With HSE06@PBE, we obtain for monoclinic SnSi7 (space group Pm, monoclinic) (-0.5% equibiaxial strain in (001)) a calculated min. direct gap of 0.790 eV.